| compound | system | theory | remark | C 1s core-level shift (CLS) referenced to the average binding energy inside the 4H-SiC with the defect absent [eV] |
|---|---|---|---|---|
| SiO2/4H-SiC structure (polar faces) after nitridation | C atom (bonded to 4 Si at 1.72 to 1.85 Å; 7.1 Å from the defect's centre; 1.8 Å into the 4H-SiC from the interface at the Si face (0001) of 4H-SiC) at interstitial H (charge -1; 5.3 Å into the amorphous SiO2 from the interface at the Si face (0001) of 4H-SiC) in a stack | r²SCAN ΔSCF on HSE06 geometries | atoms' shifts narrowly missed their lab check; one small model of the interface; atoms move off their sites | -1.53 |